Calculated properties

Calculations on the reaction MoCl5 → MoCl4* + Cl* at a full inhibitor layer of CF3C2H4SH (bound by CF3C2H4SH → C3H4SF3* + ½ H2; 5.6 per nm²) on bare TiN(100) surface (A = 1.78 nm², P = 10 Pa) with transition-state theory on rev-vdW-DF2//r²SCAN+rVV10 (remark: not checked against measurements; from a constrained structure, not a true saddle; the final products' energy is unknown; the top may be a constrained point on the way into the layer; with estimated vibrations) yield a common logarithm of the net per-site reaction rate in s⁻¹ at 250 °C, competition from other reactions ignored of -50.7, a common logarithm of the net per-site reaction rate in s⁻¹ at 400 °C, competition from other reactions ignored of -39.8 and a common logarithm of the net per-site reaction rate in s⁻¹ at 550 °C, competition from other reactions ignored of -32.9.

With transition-state theory on HSE06-D3(BJ)//r²SCAN+rVV10, we obtain for the reaction Hf(NMe2)4 → HfC8H24N4(H)* (in which the surface's O-H bond parts, with what it took from the surface in brackets; Hf(NMe2)4 = tetrakis(dimethylamido)hafnium) at a full inhibitor layer of butyl(dimethylamino)dimethylsilane (bound by SiMe2(nBu)(NMe2) + H* → SiC6H15* + C2H7N; 2.5 per nm²), less one molecule per cell, on amorphous HfO$_2$ with 6.7 OH/nm² (A = 1.19 nm², P = 10 Pa) (remark: not checked against measurements; one patch of a glass that a learned potential made; with estimated vibrations) a log10[k(250 °C)/s⁻¹] for the adsorbed precursor state reacting of 11.9.

With r²SCAN+rVV10, we obtain for dicobalt hexacarbonyl tert-butylacetylene adsorbed on methylated a-SiO$_2$ slab modeling SiOCH, bearing 2.8 Si-CH$_3$ groups and 1.4 OH groups per nm² (cell footprint 1.45 nm²) (remark: one patch of a glass that a learned potential made; the slab may have a lower form) an adsorption-induced dipole moment per cell, positive if its positive end points away from the surface of -0.12 e Å, an adsorption-energy ZPE correction of 0.02 eV and a harmonic entropy change of adsorption, ΔS$_{ads}$(250 °C, 1 bar) of -204 J/(mol K).

With transition-state theory on r²SCAN+rVV10, we obtain for tetrakis(ethylmethylamido)hafnium adsorbed on a full inhibitor layer of butanethiol (bound by BuSH → C4H9S* + ½ H2; 6.1 per nm²) on bare W(110) (1.48 nm² cell, gas at 10 Pa) (remark: not checked against measurements; with estimated vibrations) a log10(θ) at adsorption-desorption equilibrium for the intact molecule, 250 °C, reactions ignored of -11.8.

Calculations on tricarbonyl(trimethylenemethane)ruthenium adsorbed on a full inhibitor layer of phenylphosphonic acid (bound by PhPO3H2 → PC6H6O3* + ½ H2; 1.9 per nm²), less one molecule per cell, on bare Ru(0001) (1.57 nm² cell) with transition-state theory on rev-vdW-DF2//r²SCAN+rVV10 (remark: not checked against measurements; with estimated vibrations) yield a k$_B$ T² d ln k$_{des}$/dT for molecular desorption at 250 °C of 3.38 eV, a log10 of the first-order rate constant for molecular desorption in s⁻¹ at 150 °C of -22.1, a log10 of the first-order rate constant for molecular desorption in s⁻¹ at 250 °C of -14.4 and a log10 of the first-order rate constant for molecular desorption in s⁻¹ at 350 °C of -9.2.